DFT results

Q: What does r2SCAN meta-GGA give for a neutral S vacancy (site 5 of 5) in W3MoS5Te3 (Pm) (24-atom cell, from the pure elements) (remark: doubtful: it includes the strain energy of another functional's geometry)?
A: The defect formation enthalpy ΔH_f is 3.69 eV.

Q: What does HSE06 hybrid DFT give for a neutral H interstitial in Sc3Ru3Ge2Si (P-62m) (27-atom cell, from the pure elements) (remark: doubtful: it includes the strain energy of another functional's geometry)?
A: The defect formation enthalpy ΔH_f is 0.21 eV.

Q: What does GGA-PBEsol give for a neutral platinum self-interstitial in Pt7PdGe2Si6 (Pm, #6) (32-atom supercell, referenced to the pure elements)?
A: The defect formation enthalpy ΔH_f is 1.44 eV.

Q: What does GGA-PBEsol give for a neutral missing zirconium atom in BaZrP2 (R-3m, #166) (28-atom supercell, referenced to the pure elements)?
A: The defect formation enthalpy ΔH_f is 7.18 eV.

Q: What does PET-OMAD-S (machine-learned potential) give for a neutral sulfur self-interstitial in K2AgVS4 (C2/c, #15) (32-atom supercell, referenced to the pure elements)?
A: The defect formation enthalpy ΔH_f is 0.83 eV.

Task: estimate the DFT-LDA result for a neutral missing magnesium atom (3-fold site) in RbMg4Sb3 (R-3m, #166) (32-atom supercell, referenced to the pure elements) (remark: doubtful: it includes the strain energy of another functional's geometry).
Answer: defect formation enthalpy ΔH_f 2.49 eV

Task: estimate the SevenNet-0 (machine-learned potential) result for a neutral Li interstitial in LiBa3Ru2O9 (P-3m1) (30-atom cell, from the pure elements).
Answer: defect formation enthalpy ΔH_f -1.49 eV

Task: estimate the PET-OMat-S (machine-learned potential) result for a neutral missing silicon atom (site 5 of 6) in SnSi6 (C2/m, #12) (Si-rich environment, 42 atoms per supercell).
Answer: defect formation enthalpy ΔH_f 3.31 eV

Q: What does mBEEF give for a neutral Sb vacancy in CuSbSe (Pnma) (24-atom cell, from the pure elements) (remark: doubtful: it includes the strain energy of another functional's geometry)?
A: The defect formation enthalpy ΔH_f is 1.21 eV.

Task: estimate the PET-MAD-S 1.6 (machine-learned potential) result for a neutral Pt-on-Nb antisite (site 2 of 2) in a sheet of PtSnNb2S8 (36-atom cell, from the pure elements).
Answer: defect formation enthalpy ΔH_f 2.33 eV

Q: What does PET-OMat-S (machine-learned potential) give for neutral tungsten on the vanadium site (site 2 of 6) in ordered V7W0.5Mo0.5 (Cmmm, #65) (32-atom supercell, referenced to the pure elements)?
A: The defect formation enthalpy ΔH_f is -0.14 eV.

Q: What does HSE06 hybrid DFT give for a neutral missing arsenic atom (site 1 of 4) in ordered AlP0.5As0.5 (R3m, #160) (48-atom supercell, referenced to the pure elements) (remark: doubtful: it includes the strain energy of another functional's geometry)?
A: The defect formation enthalpy ΔH_f is 4.51 eV.

Task: estimate the r²SCAN+SOC result for a neutral C vacancy (site 3 of 3) in Hf3Ti2C5 (Immm) (30-atom cell, from the pure elements) (remark: doubtful: it includes the strain energy of another functional's geometry).
Answer: defect formation enthalpy ΔH_f 0.67 eV

Q: What does HSE06 hybrid DFT give for neutral titanium on the tantalum site (site 1 of 2) in Ti3Ta2Ru4Co (P4mm, #99) (40-atom supercell, referenced to the pure elements) (remark: doubtful: it includes the strain energy of another functional's geometry)?
A: The defect formation enthalpy ΔH_f is -1.26 eV.

Q: What does HSE06 hybrid DFT give for a neutral Sb-on-Te antisite (next to 3 Ge and 3 Sb) in InSbGeTe4 (R3m) (28-atom cell, from the pure elements) (remark: doubtful: it includes the strain energy of another functional's geometry)?
A: The defect formation enthalpy ΔH_f is 0.90 eV.

Task: estimate the AM05 result for a neutral Sc-on-Pt antisite (next to 12 Pt) in ScPt7 (Fm-3m) (32-atom cell, Sc-rich) (remark: doubtful: it includes the strain energy of another functional's geometry).
Answer: defect formation enthalpy ΔH_f -4.43 eV